Ca3H3Cl (P4/nmm) was studied in r²SCAN, where its volume equals 19.1 Å³ per atom.
CoAuO2 (P63/mmc) was studied in r2SCAN+U, where its volume equals 11.0 Å³ per atom.